1. PdNi₃Si₄ (space group R3): PBE density ρ 6.646 g/cm³, mean nearest-neighbour (NN) spacing 2.405 Å, a-axis lattice constant 6.505 Å, lattice parameter c 8.076 Å, average distance from the Pd site to its 13 nearest neighbors 2.670 Å